First-principles data

Task: estimate the r2SCAN+rVV10 result for Ga₂InSe₃ (No. 12).
Answer: E_form -0.65 eV/atom